RhAl in Pm-3m, #221, Nb_Rh center / PBEsol on r2SCAN geometries / magnetic moment of Nb 0 μB